{"formula": "W replacing In, plus added H, near the interface of an amorphous HfO2 layer on amorphous In3GaZn2O8", "case": "a-In3GaZn2O8 side of interface 1, d = 3.0 Å", "xc": "HSE06 hybrid DFT", "remark": "one site in one model; one charge is only metastable; the glass itself may hold the carrier; this method missed its lab check", "thermodynamic charge-state transition energy (+2/+1) measured from the valence band top of amorphous In3GaZn2O8 [eV]": 2.29}
{"formula": "Al_In defect near the interface between amorphous Al2O3 and the amorphous In3GaZn2O8 beneath it", "case": "a-Al2O3 side of interface 1, d = 0.1 Å", "xc": "HSE06 hybrid DFT", "remark": "one site in one model; this method missed its lab check", "thermodynamic charge-state transition energy (+2/0) measured from the valence band top of amorphous In3GaZn2O8 [eV]": 1.02}